Task: estimate the r²SCAN result for orthorhombic Sr2Cu2In (space group Cmmm).
Answer: plasma frequency ω_p 4.67 eV, rms electron group velocity at E_F 5.98 ×10⁵ m/s, ρ_0λ product 15.0 ×10⁻¹⁶ Ω m², lowest plasma frequency ω_p 4.09 eV, maximum plasma frequency 4.95 eV and electrical resistivity times electron mean free path (ρ·λ) for transport along the best axis 13.1 ×10⁻¹⁶ Ω m²

Q: What does r²SCAN give for monoclinic MnSbSe (space group P21/c)?
A: The plasma frequency ω_p is 2.08 eV, the rms electron group velocity at E_F is 3.99 ×10⁵ m/s, the ρ_0λ product is 49.4 ×10⁻¹⁶ Ω m², the lowest plasma frequency ω_p is 1.86 eV, the maximum plasma frequency is 2.42 eV and the electrical resistivity times electron mean free path (ρ·λ) for transport along the best axis is 39.3 ×10⁻¹⁶ Ω m².

Q: What does r2SCAN+rVV10 give for monoclinic Ag2TaBr8 (space group P2/m)?
A: The plasma frequency ω_p is 1.69 eV, the rms electron group velocity at E_F is 4.83 ×10⁵ m/s, the ρ_0λ product is 83.6 ×10⁻¹⁶ Ω m², the lowest plasma frequency ω_p is 0.35 eV, the maximum plasma frequency is 2.86 eV and the electrical resistivity times electron mean free path (ρ·λ) for transport along the best axis is 29.2 ×10⁻¹⁶ Ω m².

Q: What does r2SCAN+rVV10 give for trigonal La3As2Se (space group P-3m1)?
A: The plasma frequency ω_p is 3.54 eV, the rms electron group velocity at E_F is 6.74 ×10⁵ m/s, the ρ_0λ product is 27.1 ×10⁻¹⁶ Ω m², the lowest plasma frequency ω_p is 3.16 eV, the maximum plasma frequency is 3.71 eV and the electrical resistivity times electron mean free path (ρ·λ) for transport along the best axis is 24.9 ×10⁻¹⁶ Ω m².

Task: estimate the r2SCAN+rVV10 result for monoclinic TlAgSbTe3 (space group P21/m).
Answer: plasma frequency ω_p 1.89 eV, rms electron group velocity at E_F 3.25 ×10⁵ m/s, ρ_0λ product 47.5 ×10⁻¹⁶ Ω m², lowest plasma frequency ω_p 1.39 eV, maximum plasma frequency 2.45 eV and electrical resistivity times electron mean free path (ρ·λ) for transport along the best axis 29.4 ×10⁻¹⁶ Ω m²

Task: estimate the r²SCAN result for tetragonal Hf2AuAl2 (space group P4/mbm).
Answer: plasma frequency ω_p 2.71 eV, rms electron group velocity at E_F 4.66 ×10⁵ m/s, ρ_0λ product 31.8 ×10⁻¹⁶ Ω m², lowest plasma frequency ω_p 1.91 eV, maximum plasma frequency 3.85 eV and electrical resistivity times electron mean free path (ρ·λ) for transport along the best axis 15.7 ×10⁻¹⁶ Ω m²

Task: estimate the r²SCAN result for ScHfCo2 (space group P4/mmm).
Answer: plasma frequency ω_p 4.94 eV, rms electron group velocity at E_F 6.32 ×10⁵ m/s, ρ_0λ product 12.9 ×10⁻¹⁶ Ω m², lowest plasma frequency ω_p 4.88 eV, maximum plasma frequency 4.97 eV and electrical resistivity times electron mean free path (ρ·λ) for transport along the best axis 12.7 ×10⁻¹⁶ Ω m²

Task: estimate the r²SCAN result for tetragonal Mg2Pd4Cu2B (space group I4/mmm).
Answer: plasma frequency ω_p 4.85 eV, rms electron group velocity at E_F 6.35 ×10⁵ m/s, ρ_0λ product 14.8 ×10⁻¹⁶ Ω m², lowest plasma frequency ω_p 4.55 eV, maximum plasma frequency 5.39 eV and electrical resistivity times electron mean free path (ρ·λ) for transport along the best axis 11.8 ×10⁻¹⁶ Ω m²

Task: estimate the r²SCAN result for orthorhombic CaNi4Ir (space group Cmmm).
Answer: plasma frequency ω_p 3.82 eV, rms electron group velocity at E_F 2.88 ×10⁵ m/s, ρ_0λ product 10.8 ×10⁻¹⁶ Ω m², lowest plasma frequency ω_p 3.27 eV, maximum plasma frequency 4.30 eV and electrical resistivity times electron mean free path (ρ·λ) for transport along the best axis 9.62 ×10⁻¹⁶ Ω m²

Task: estimate the r²SCAN result for TiRhIr (space group P63/mmc).
Answer: plasma frequency ω_p 4.19 eV, rms electron group velocity at E_F 4.58 ×10⁵ m/s, ρ_0λ product 14.5 ×10⁻¹⁶ Ω m², lowest plasma frequency ω_p 3.53 eV, maximum plasma frequency 5.27 eV and electrical resistivity times electron mean free path (ρ·λ) for transport along the best axis 10.2 ×10⁻¹⁶ Ω m²

Task: estimate the r²SCAN result for tetragonal Y2Ir3ZnGa4 (space group P-4m2).
Answer: plasma frequency ω_p 4.43 eV, rms electron group velocity at E_F 5.33 ×10⁵ m/s, ρ_0λ product 13.9 ×10⁻¹⁶ Ω m², lowest plasma frequency ω_p 2.45 eV, maximum plasma frequency 5.14 eV and electrical resistivity times electron mean free path (ρ·λ) for transport along the best axis 10.4 ×10⁻¹⁶ Ω m²

Task: estimate the r²SCAN result for orthorhombic Mn8Ge (space group Fmmm).
Answer: plasma frequency ω_p 3.30 eV, rms electron group velocity at E_F 3.25 ×10⁵ m/s, ρ_0λ product 15.9 ×10⁻¹⁶ Ω m², lowest plasma frequency ω_p 2.74 eV, maximum plasma frequency 3.82 eV and electrical resistivity times electron mean free path (ρ·λ) for transport along the best axis 11.6 ×10⁻¹⁶ Ω m²

Q: What does r²SCAN give for tetragonal ordered SrNi2Sn0.5Ge1.5 (space group P-4m2)?
A: The plasma frequency ω_p is 4.36 eV, the rms electron group velocity at E_F is 4.91 ×10⁵ m/s, the ρ_0λ product is 13.1 ×10⁻¹⁶ Ω m², the lowest plasma frequency ω_p is 2.95 eV, the maximum plasma frequency is 4.91 eV and the electrical resistivity times electron mean free path (ρ·λ) for transport along the best axis is 10.1 ×10⁻¹⁶ Ω m².

Task: estimate the r²SCAN result for monoclinic In2Ga3Bi (space group C2/m).
Answer: plasma frequency ω_p 4.37 eV, rms electron group velocity at E_F 6.99 ×10⁵ m/s, ρ_0λ product 19.4 ×10⁻¹⁶ Ω m², lowest plasma frequency ω_p 3.27 eV, maximum plasma frequency 5.13 eV and electrical resistivity times electron mean free path (ρ·λ) for transport along the best axis 15.0 ×10⁻¹⁶ Ω m²

Task: estimate the r²SCAN result for orthorhombic SrPd2Ga3 (space group Cmcm).
Answer: plasma frequency ω_p 4.11 eV, rms electron group velocity at E_F 5.42 ×10⁵ m/s, ρ_0λ product 17.2 ×10⁻¹⁶ Ω m², lowest plasma frequency ω_p 3.55 eV, maximum plasma frequency 4.44 eV and electrical resistivity times electron mean free path (ρ·λ) for transport along the best axis 14.3 ×10⁻¹⁶ Ω m²

Q: What does r²SCAN give for Tb2Ni5C3 (space group P4/mbm)?
A: The plasma frequency ω_p is 1.36 eV, the rms electron group velocity at E_F is 1.80 ×10⁵ m/s, the ρ_0λ product is 51.3 ×10⁻¹⁶ Ω m², the lowest plasma frequency ω_p is 1.35 eV, the maximum plasma frequency is 1.38 eV and the electrical resistivity times electron mean free path (ρ·λ) for transport along the best axis is 47.3 ×10⁻¹⁶ Ω m².

Task: estimate the r²SCAN result for CaY2Ir2 (space group P4/mbm).
Answer: plasma frequency ω_p 3.06 eV, rms electron group velocity at E_F 4.00 ×10⁵ m/s, ρ_0λ product 23.6 ×10⁻¹⁶ Ω m², lowest plasma frequency ω_p 2.45 eV, maximum plasma frequency 4.01 eV and electrical resistivity times electron mean free path (ρ·λ) for transport along the best axis 15.0 ×10⁻¹⁶ Ω m²

Q: What does r²SCAN give for PtTi3Te6 (space group R-3)?
A: The plasma frequency ω_p is 2.31 eV, the rms electron group velocity at E_F is 3.23 ×10⁵ m/s, the ρ_0λ product is 32.0 ×10⁻¹⁶ Ω m², the lowest plasma frequency ω_p is 2.18 eV, the maximum plasma frequency is 2.37 eV and the electrical resistivity times electron mean free path (ρ·λ) for transport along the best axis is 29.9 ×10⁻¹⁶ Ω m².

Q: What does r²SCAN give for tetragonal NiPd4 (space group I4/mmm)?
A: The plasma frequency ω_p is 6.17 eV, the rms electron group velocity at E_F is 4.77 ×10⁵ m/s, the ρ_0λ product is 7.68 ×10⁻¹⁶ Ω m², the lowest plasma frequency ω_p is 5.42 eV, the maximum plasma frequency is 6.51 eV and the electrical resistivity times electron mean free path (ρ·λ) for transport along the best axis is 6.63 ×10⁻¹⁶ Ω m².

Q: What does r2SCAN+rVV10 give for monoclinic Ba4RhAu (space group C2/c)?
A: The plasma frequency ω_p is 2.03 eV, the rms electron group velocity at E_F is 3.61 ×10⁵ m/s, the ρ_0λ product is 45.3 ×10⁻¹⁶ Ω m², the lowest plasma frequency ω_p is 1.59 eV, the maximum plasma frequency is 2.30 eV and the electrical resistivity times electron mean free path (ρ·λ) for transport along the best axis is 35.9 ×10⁻¹⁶ Ω m².

Q: What does r²SCAN give for monoclinic AgInGa2 (space group C2/m)?
A: The plasma frequency ω_p is 8.06 eV, the rms electron group velocity at E_F is 12.4 ×10⁵ m/s, the ρ_0λ product is 9.80 ×10⁻¹⁶ Ω m², the lowest plasma frequency ω_p is 7.26 eV, the maximum plasma frequency is 9.09 eV and the electrical resistivity times electron mean free path (ρ·λ) for transport along the best axis is 8.08 ×10⁻¹⁶ Ω m².

Q: What does r²SCAN give for tetragonal Y4GeAs2 (space group I-42d)?
A: The plasma frequency ω_p is 1.88 eV, the rms electron group velocity at E_F is 2.46 ×10⁵ m/s, the ρ_0λ product is 37.9 ×10⁻¹⁶ Ω m², the lowest plasma frequency ω_p is 1.86 eV, the maximum plasma frequency is 1.91 eV and the electrical resistivity times electron mean free path (ρ·λ) for transport along the best axis is 36.9 ×10⁻¹⁶ Ω m².

Q: What does r²SCAN give for orthorhombic PuCu6Al6 (space group Immm)?
A: The plasma frequency ω_p is 3.90 eV, the rms electron group velocity at E_F is 4.70 ×10⁵ m/s, the ρ_0λ product is 18.0 ×10⁻¹⁶ Ω m², the lowest plasma frequency ω_p is 3.29 eV, the maximum plasma frequency is 4.76 eV and the electrical resistivity times electron mean free path (ρ·λ) for transport along the best axis is 13.4 ×10⁻¹⁶ Ω m².

Task: estimate the r²SCAN result for tetragonal Mn2NiGaC (space group P4/mmm).
Answer: plasma frequency ω_p 2.34 eV, rms electron group velocity at E_F 2.33 ×10⁵ m/s, ρ_0λ product 24.8 ×10⁻¹⁶ Ω m², lowest plasma frequency ω_p 1.84 eV, maximum plasma frequency 2.55 eV and electrical resistivity times electron mean free path (ρ·λ) for transport along the best axis 22.4 ×10⁻¹⁶ Ω m²